Computed values

According to PBEsol, orthorhombic copper silver oxide (Cu3AgO4) [Pmmm, orthorhombic] has an E − E(Fmmm ordering) of 23.79 meV per atom.
According to RPA@r²SCAN, orthorhombic Nb-Ni compound Nb2Ni [Fmmm, orthorhombic] (ordered, space group Fmm2) has an E − E(Fmmm ordering) of 11.11 meV per atom.